Calculated properties

Pt7Al (Fm-3m) by optB86b-vdW (remark: doubtful) -> density of states within about 0.2 eV of the Fermi energy 1.126 states/eV per atom
WCu3 (Pm-3m), using the WRu3 cell parameters by HSE03 -> density of states within about 0.2 eV of the Fermi energy 0.621 states/eV per atom, degree of spin polarisation around EF -60.92 %, maximum site-projected spin moment 1.392 Bohr magnetons